Computed values

* ScGaP2O8 [P-4]: PBEsol average volume per atom 17.2 Å³/atom
* ordered Sc₀.₆Ga₀.₄N(110) surface [I4/mmm, #139], 6.6 Å thin film: PBEsol average nearest-neighbour interatomic distance 2.119 Å, separation of the film's two opposite outermost atomic planes 4.399 Å, minimum distance between any two atoms 2.036 Å
* C [Fd-3m], B substituting for C, 1 in 32: mBJ calculated largest gap near E_F 4.694 eV, calculated occupied-unoccupied gap 0.000 eV; vs measured: undoped C (diamond, Fd-3m): band gap = 5.6 eV (0 K)
* Hf1 Na2 O6 W1 [R3̄, #148]: PET-OMat-S (machine-learned potential) ω_max(Γ) of the simulation cell 900.5 1/cm
* ordered W₀.₂₅Mo₀.₇₅Te₂ [P6̄m2, #187], Sb substitutional on Te (site 4 of 4), 12.5% Sb substitution: rVV10 lattice parameter a 3.577 Å, c-axis lattice parameter 28.42 Å, ⟨d⟩ from the doped site to its 3 NNs 2.834 Å, volume change per atom -1.308 %
* zinc-blende HgSe(110) surface [F4̄3m, #216], 11.1 Å thin film: PBE ionization energy 5.30 eV; vs measured: HgSe (F-43m): ionisation energy = 5.8 eV (photoelectric threshold)
* W3Ge2Si4 [C2/m], (001) surface, 18.0 Å film: rSCAN (remark: doubtful: it includes the strain energy of another functional's geometry) surface energy γ 2.76 J m-2
* ordered Hf₀.₇₅Zr₀.₂₅O₂ [P4̄2m, #111]: MS2 E_f -3.67 eV atom⁻¹
* beta-Si3N4 [P63/m], Al substituting for Si, 1 in 12: PW91 (remark: doubtful: it includes the strain energy of another functional's geometry) substitution energy 1.19 eV
* BN [Fmm2]: r2SCAN calculated largest gap near E_F 3.897 eV, calculated occupied-unoccupied gap 3.897 eV; vs measured: BN (phase not stated): band gap = 6.4 eV (300 K, indirect)
* Ca1 S2 Se2 Sn3 [P4/mmm, #123]: MACE-MPA-0+D3(BJ) (machine-learned potential) (remark: doubtful: the cell and its end members may not have kept one structure) CaSn₃Se₄–CaSn₃S₄ mixing energy (Pm3̄m endmembers as reference) 11.36 meV atom⁻¹
* Ta5Si3 [Fmmm], Ge substituting for Si (9-fold site), 1 in 12: PBEsol substitution energy 0.77 eV